DD-r²SCANH with spin-orbit coupling run on Ge3N4 [P31c] finished: theoretical band gap = 4.48 eV
r²SCAN+rVV10 run on TlIBr [Pnna, No. 52] finished: volume = 39.2 Å^3/atom
r2SCAN run on TiMo3Mn2B4 [Amm2, No. 38] finished: bulk modulus B0 = 249 GPa
r2SCAN run on Pt7Sb [Fm-3m, No. 225] finished: spread of SC gap Δ(k) over the FS, r2SCAN = 79 %, ξ0 (clean limit, r2SCAN) = 120 nm, clean-limit London penetration depth (r2SCAN) = 68 nm, λ⟨ω²⟩ (r2SCAN) = 60 meV², logarithmic moment ω_log of the Eliashberg spectral function at the r2SCAN level = 6.9 meV
HSE06 with spin-orbit coupling run on AgMg2InTe4 [I-42m, No. 121] finished: minimum direct gap minus fundamental gap from HSE06 with spin-orbit coupling = 0.00 eV, HSE06 band gap reduction due to spin-orbit coupling = 0.26 eV
r2SCAN run on Al4GeO8 [C2/m, No. 12] finished: Debye velocity vD = 5.75 km/s, longitudinal sound velocity along the fastest direction = 10.61 km/s, minimum sound velocity over all directions = 4.40 km/s, acoustic impedance Z (polycrystal) = 36.5 MRayl, amorphous limit of the lattice thermal conductivity at room temperature from the Cahill model = 1.61 W/m-K
r2SCAN run on LiZn2GaS4 [I-42m, No. 121] finished: density ρ = 3.54 g/cm3, energy relative to the most stable decomposition products = 2 meV atom⁻¹, crystal binding energy relative to isolated atoms = 3.48 eV/atom
HSE06 run on Cu2HgSiTe2Se2 [C2] finished: theoretical band gap = 0.83 eV
TASK run on Ba10(PO4)6S [P-3, No. 147] finished: TASK-calculated energy separation between the lowest direct gap and the fundamental gap = 0.00 eV
r2SCAN run on La2Pd15Ag2 [R-3m] finished: modulus of rigidity (G) = 39 GPa, elastic modulus (E) = 107 GPa
r2SCAN run on BaSr2(PO4)2 [R3m, No. 160] finished: modulus of rigidity (G) = 35 GPa, elastic modulus (E) = 93 GPa
r²SCAN+U+rVV10 run on Ca3Mo2O7 [Cc, No. 9] finished: density ρ = 4.66 g/cm3, energy relative to the most stable decomposition products = 15 meV atom⁻¹